{"compound": "La2NiScSe5 (lanthanum nickel scandium selenide)", "space_group": "Cmc21", "method": "r2SCAN", "net magnetization [Bohr magnetons per atom]": 0.00}
{"compound": "TiMn2As4", "space_group": "C2/m", "method": "r2SCAN", "net magnetization [Bohr magnetons per atom]": 0.00}
{"compound": "MgMnPd2", "space_group": "P4/mmm", "method": "r2SCAN", "net magnetization [Bohr magnetons per atom]": 0.00}
{"compound": "Ba2Mg4Zn3Al intermetallic", "space_group": "P-4m2", "method": "r2SCAN", "net magnetization [Bohr magnetons per atom]": 0.06}
{"compound": "MnN2H6Br2", "space_group": "C2/m", "method": "r2SCAN+U+rVV10", "net magnetization [Bohr magnetons per atom]": 0.00}
{"compound": "Ni3FeSn2(PO4)6", "space_group": "R3", "method": "r2SCAN+U", "net magnetization [Bohr magnetons per atom]": 0.06}
{"compound": "La2Co2Ni intermetallic", "space_group": "C2/m", "method": "r2SCAN", "net magnetization [Bohr magnetons per atom]": 0.00}
{"compound": "UZnSbO6", "space_group": "P-31c", "method": "r2SCAN+U", "net magnetization [Bohr magnetons per atom]": 0.00}